Simulation summary

Q: What does r2SCAN+rVV10 give for Al₄SnTe₄ in I-4, #82?
A: The calculated E_gap is 1.82 eV.

Q: What does HSE06 give for CaGe₄O₉ in C2, #5?
A: The calculated E_gap is 5.10 eV.

Task: estimate the HSE06 result for Mg₂O₅Sc₂ in Cmcm, #63.
Answer: calculated E_gap 5.24 eV

Q: What does HSE06 give for InKO₂ in Pbca, #61?
A: The calculated E_gap is 3.26 eV.

Q: What does r²SCAN give for O₄SrTl₂ in Pnma, #62?
A: The calculated E_gap is 0.47 eV.

Task: estimate the r²SCAN result for Ni₁₃Pt₁₁ in I4/mmm, #139.
Answer: calculated E_gap 0.00 eV

Task: estimate the r2SCAN+rVV10 result for GaPtZn₂ in P4/mmm, #123.
Answer: calculated E_gap 0.00 eV

Task: estimate the HSE06 result for Hf₂K₂O₇Sn in Pnma, #62.
Answer: calculated E_gap 4.82 eV

Task: estimate the HSE06+D3 result for BCuSe₂ in Pna2₁, #33.
Answer: calculated E_gap 2.67 eV

Task: estimate the HSE06 result for Ba₄MgO₈Te in Cmmm, #65.
Answer: calculated E_gap 3.93 eV

Task: estimate the HSEsol result for Bi₁₀CuLaO₂₈Ta₄ in P1, #1.
Answer: calculated E_gap 1.25 eV

Q: What does DD-r2SCANH with spin-orbit coupling give for LaO₂₄Sb₂W₄Y₅ in P2, #3?
A: The calculated E_gap is 3.29 eV.